Simulation summary

TASK on r²SCAN geometries predicts that β-Ga2O3 (C2/m) with Ti on 8.33% of the Ga sites (3.2×10²¹ cm⁻³) (periodic array of neutral dopants, site beside 6 O, at the undoped r2SCAN lattice, no spin-orbit coupling) (remark: not checked against measurements) has a mean energy of the lowest majority-spin Ti d level in the conduction band (above the valence band edge) of 5.06 eV, a bottom of the lowest majority-spin Ti d level in the conduction band (above the valence band edge) of 4.90 eV, a top of the lowest majority-spin Ti d level in the conduction band (above the valence band edge) of 5.25 eV, a fractional occupation of the lowest-energy majority-spin Ti d level in the CB of 0.0 % and a share on Ti of the lowest majority-spin Ti d level in the conduction band of 87 %.